CsNbCl3 (P63/mmc, hexagonal) was studied in r2SCAN+rVV10, where its calculated Eg (direct) equals 1.53 eV. Within r2SCAN meta-GGA, GdRh5H4 (P1) is found to have a shear modulus of 53 GPa and an elastic modulus (E) of 144 GPa. LiAg2F6 (Pc, monoclinic) was studied in r2SCAN meta-GGA, where its site magnetic moment (max.) equals 0.42 μB, its volume magnetization μ0M equals 0.00 T and its min(E_non-FM) − EFM equals -4 meV per magnetic atom. In the lab, Ag2Te (P21/c) shows a cohesive energy of 2.82 eV per atom (heats of formation). In the lab, Ag2Te (hessite, III, monoclinic, P21/c) shows a density of 8.405 g/cm³ (298 K, X-ray density). Within r2SCAN+rVV10, Ag2Te (P212121) is found to have a calculated density of 8.36 g/cm^3, a decomposition energy (negative if stable) of -42 meV per atom and an atomisation energy per atom of 3.02 eV/atom. Within DFT (PBE), PaCoSbAs (P4/nmm, tetragonal) is found to have a ΔHf of -0.6 eV/atom. Eu2RhPd (P21/m, monoclinic) was studied in r2SCAN+U, with Eu²⁺ and U = 5 eV, where its position of the lowest unoccupied 4f level (r2SCAN+U) equals 9.0 eV and its energy position of the topmost occupied 4f state from r²SCAN+U equals -1.2 eV. NdTe3 (Cmcm) was studied in r2SCAN+rVV10 (remark: 4f moments left out), where its net magnetization equals 0.0 μB per atom. KNaPtTe2 (Pmmn, orthorhombic) was studied in r2SCAN+rVV10, where its average volume per atom equals 29 Å3/atom. Within HSE06 hybrid DFT, Mg3O(OH)4 (P-3m1) is found to have a calculated Eg (direct) of 5.63 eV. ScRu2 (P63/mmc) was studied in r2SCAN meta-GGA, where its average volume per atom equals 16 Å3/atom. Within DD-r2SCANH with spin-orbit coupling, NaSbTe2 (P63mc, hexagonal) is found to have an excess of the smallest direct bandgap over the fundamental bandgap at the DD-r2SCANH level of 0.24 eV. Within r2SCAN+U+rVV10, Rb2NiFeCl6 (P4/mmm) is found to have a ΔHf of -1.6 eV/atom. Within HSE06 hybrid DFT, CaCuSF (P4/nmm, tetragonal) is found to have a ΔHf of -2.2 eV/atom. BiCuO3 (R3c, rhombohedral) (element: Cu) was studied in PBEsol+U+V, where its mean Hubbard parameter U from linear-response calculations equals 9.63 eV, its linear-response inter-site V averaged over the ligands equals 1.20 eV and its d-projected weight at the valence-band maximum (VBM) within PBEsol+U+V equals 4 %. Ba2FeSbO6 (P3m1) was studied in r2SCAN meta-GGA, where its ΔHf equals -2.3 eV/atom. Within r2SCAN meta-GGA, Eu2Sc2O5 (Ima2) is found to have an average volume per atom of 15 Å3/atom.